First-principles data

TPSS predicts that Si-III (remark: doubtful: it includes the strain energy of another functional's geometry) has a ΔE relative to the 2H diamond structure of 127.8 meV per atom.

vdW-DF-cx gives R8 Ge (remark: doubtful: it includes the strain energy of another functional's geometry) a ΔE relative to the 2H diamond structure of 95.90 meV per atom.